Simulation summary

| crystal | space group | functional | a-axis length [angstrom] | b [angstrom] | unit cell dimension c [angstrom] | crystallographic density Dx [g/cm3] | ⟨dNN⟩ [angstrom] | minimum interatomic distance [angstrom] |
|---|---|---|---|---|---|---|---|---|
| Ti2GeSi3 | C2221 | PBEsol | 8.276 | 8.562 | 4.816 | 4.917 | 2.529 | 2.507 |